We ran rVV10 on LiTlO (Pmmn) and found that its E_form is -1.34 eV per atom.

When ScV2O6 (C2/m) is calculated with r²SCAN, the E_form is -2.94 eV per atom.